First-principles data

At the DFT-HSE06 level, O8P2SrTa (C2/m) (biaxially strained by +2% in the (001) plane, cell otherwise fixed) shows a density of states within about 0.4 eV of the Fermi level of 0.168 states/eV per atom, an energy relative to the unstrained cell of 6.099 meV/atom and a mean in-plane stress, positive in tension of 3.390 GPa.
According to SOGGA11, Pd3Pt6ScY2 (C2/m) (ε_biax = -0.75% in the (010) plane) has a density of states within about 0.4 eV of the Fermi level of 0.695 states/eV per atom, an energy relative to the unstrained cell of 1.839 meV/atom and a mean in-plane stress, positive in tension of -2.181 GPa.
According to PBEsol+SOC, Al4Co6TiZr (I4/mmm) has a density of states within about 0.4 eV of the Fermi level of 0.700 states/eV per atom, a largest spin moment on one atom of 0.416 μB and a largest orbital moment on one atom, in size of 0.014 μB.
According to LDA (VWN), AgPt3 (C2/m) has a density of states within about 0.4 eV of the Fermi level of 1.131 states/eV per atom.
According to r2SCAN-L, CrWMo2Pt8 (I4/mmm) has a density of states within about 0.4 eV of the Fermi level of 0.776 states/eV per atom, a spin polarisation near the Fermi level of 4.05 % and a largest spin moment on one atom of 1.941 μB.
According to r2SCAN+rVV10, Ir2Ta (P2/m) has a density of states within about 0.4 eV of the Fermi level of 0.455 states/eV per atom.
At the DFT-PBEsol level, GeNi2PdPtSi (P4mm) shows a density of states within about 0.4 eV of the Fermi level of 0.215 states/eV per atom, a highest zone-centre vibration of the computed cell of 416.6 cm⁻¹ and an energy of mixing from Pt2Ni2GeSi and Pd2Ni2GeSi in the P4mm structure of -11.70 meV/atom.
According to DFT-r2SCAN, Fe2Pd3Zn (P4/mmm) has a density of states within about 0.4 eV of the Fermi level of 0.537 states/eV per atom, a spin polarisation near the Fermi level of -59.99 % and a largest spin moment on one atom of 3.320 μB.